{"compound": "Cs2NbSbO6", "space_group": "Fm-3m", "method": "LDA", "remark": "doubtful: the cell and its end members may not have kept one structure", "ΔE_mix vs. Pm-3m CsSbO3 and Pm-3m CsNbO3 [meV per atom]": -45.92}